First-principles data

K2ZrTaO6 (space group Fm-3m) by HSE -> formation energy from the elements -2.56 eV/atom
W2ReS5Te (space group #8) by rev-vdW-DF2 (remark: doubtful: it includes the strain energy of another functional's geometry) -> formation energy from the elements -0.64 eV/atom
HfPdNiAl (space group #186) by AM05 -> formation energy from the elements -0.72 eV/atom
SrCaAgBi (space group #216) by vdW-DF3-opt1 -> formation energy from the elements -0.68 eV/atom
Mg2GeTe4 (space group #121) by HSE -> formation energy from the elements -0.59 eV/atom
CrPdFe4 (space group #216) by PET-OMat-S (machine-learned potential) -> formation energy from the elements 0.04 eV/atom
TiVGe (space group #189) by DFT-LDA (remark: doubtful: it includes the strain energy of another functional's geometry) -> formation energy from the elements -0.50 eV/atom
BaTa2O6 (space group #12) by r²SCAN -> formation energy from the elements -3.22 eV/atom
Li2Ge (space group Cmcm) by OFR2 -> formation energy from the elements -0.31 eV/atom
MgZrF6 (space group #148) by DFT-LDA (remark: doubtful: it includes the strain energy of another functional's geometry) -> formation energy from the elements -3.91 eV/atom
MgGaPd2 (space group Fm-3m) by BEEF-vdW -> formation energy from the elements -0.69 eV/atom
Nb4V2Cu3Au (space group #38) by PET-OMAD-S (machine-learned potential) -> formation energy from the elements -0.03 eV/atom
BAl6Sb6As (space group #160) by HSE -> formation energy from the elements -0.15 eV/atom
InGa5ScP7 (space group #160) by HSE -> formation energy from the elements -0.55 eV/atom
Hf4Ru (space group #87) by PET-MAD-S 1.6 (machine-learned potential) -> formation energy from the elements -0.31 eV/atom
Y6Al2CrN3 (space group #12) by PET-OMat-S (machine-learned potential) (remark: not the ground state) -> formation energy from the elements -0.81 eV/atom
Mg2HgI6 (space group #12) by r2SCAN+rVV10 -> formation energy from the elements -1.18 eV/atom
InScB2As4 (space group #121) by GGA-PBEsol -> formation energy from the elements -0.04 eV/atom
HfTi2S5Se (space group #156) by rev-vdW-DF2 -> formation energy from the elements -1.55 eV/atom
Sr2PtPd3 (space group R-3m) by BLYP (remark: doubtful: it includes the strain energy of another functional's geometry) -> formation energy from the elements -0.78 eV/atom
AgHg2BSe4 (space group #82) by AM05 -> formation energy from the elements -0.13 eV/atom
Li2ScRhO4 (space group #10) by GGA-PBEsol -> formation energy from the elements -2.20 eV/atom
CuAl5 (space group #2) by HSE (remark: doubtful: it includes the strain energy of another functional's geometry) -> formation energy from the elements -0.03 eV/atom
WAlS3O (space group #2) by DFT-LDA (remark: doubtful: it includes the strain energy of another functional's geometry) -> formation energy from the elements -1.05 eV/atom
Zr2NbMoN4 (space group Pmm2) by DFT-LDA (remark: doubtful: it includes the strain energy of another functional's geometry) -> formation energy from the elements -1.80 eV/atom
Rb2CdO2 (space group #139) by r²SCAN -> formation energy from the elements -1.21 eV/atom
Heusler TiRu2Al (space group Fm-3m) by PET-OMat-S (machine-learned potential) -> formation energy from the elements -0.74 eV/atom
NbSi3C4 (space group #156) by r2SCAN+SOC (remark: doubtful: it includes the strain energy of another functional's geometry) -> formation energy from the elements -0.14 eV/atom
TaRhPb (space group #216) by DFT-LDA -> formation energy from the elements -0.14 eV/atom
Pt3S2Se4 (space group #8) by HSE06+D3(BJ) (remark: doubtful: it includes the strain energy of another functional's geometry) -> formation energy from the elements -0.46 eV/atom
Al4BAs5 (space group #160) by PET-MAD-S 1.6 (machine-learned potential) -> formation energy from the elements -0.38 eV/atom
Ni2In-type CaH2, initial space group Cmcm by PBEsol+D3 -> formation energy from the elements -0.73 eV/atom [observed: CaH2 (orthorhombic, Pnma): formation enthalpy -181.5 kJ/mol]